4H-SiC (P6₃mc), Ag substituting for Si, 4H phase, Si h site, -1 charge state with 2 unpaired electrons, 1×10²⁰ defects per cm³, without scattering by free carriers, at 300 K in the relaxation time approximation by PBEsol (partly with r²SCAN force constants) + T-matrix and Boltzmann transport (remark: the same calculation in r2SCAN missed its lab check on dopants that give free carriers; the defect's scattering is probably a little low; leaves out scattering by the defect's spin or reorientation; may not be converged in the phonon mesh; rough, as its electronic state depends on the k-points; the force constants are rough; sensitive to a small gap between the defect's levels) -> phonon frequency f_50 at 50% of the accumulated κ_ph 2.0 THz, phonon mean free path ℓ at which the normalised accumulated κ is 50% 700 nm
AlSb (F-43m), Fe on Al's site, neutral, 5 unpaired electrons, 1e20 defects/cm³, 300 K, relaxation-time approximation by PBEsol (partly with r²SCAN force constants) + T-matrix and Boltzmann transport (remark: the same calculation in r2SCAN missed its lab check; leaves out scattering by the defect's spin or reorientation) -> phonon frequency f_50 at 50% of the accumulated κ_ph 1.1 THz, phonon mean free path ℓ at which the normalised accumulated κ is 50% 480 nm